Simulation summary

Compound; Space group; Functional; Result
YCu₃Al₄O₁₂; #204; r2SCAN; mass that the first step gives off as O2 2.8 %
CdZn₄Te₅; #156; HSE06; "complexity factor of the holes in HSE06 1.1; hole mass in HSE06, in the lightest direction 0.28 mₑ; least vertical distance from the holes' band to the next, near its edge, in HSE06 0.14 eV; assured complexity factor of the holes in HSE06 1.1; assured density-of-states mass of the holes in HSE06 0.44 mₑ"
beryllium fluoride (BeF₂); #166; G0W0@r2SCAN; calculated band gap by G0W0 14.10 eV
Lu₇GeNb₇WO₃₂; #1; r2SCAN; energy of formation -3.22 eV per atom